{"compound": "In5MgNi6", "space_group": "C2/m", "system": "(100) facet, 13.1 Å film", "method": "DFT (PBEsol)", "workfunction [eV]": 4.6}
{"compound": "In2MgRh3", "space_group": "P-3m1", "system": "(10-10) facet, 15.5 Å film", "method": "DFT (r2SCAN)", "workfunction [eV]": 4.3}
{"compound": "CaSr3Zn2", "space_group": "P4mm", "system": "(110) facet, 10.9 Å film", "method": "hybrid DFT (HSE06)", "workfunction [eV]": 2.8}
{"compound": "Bi2SbGaTe6", "system": "P substituting for Te (site 5 of 6) in a sheet, 1 in 12", "method": "DFT (PBEsol)", "remark": "doubtful", "workfunction [eV]": 5.0}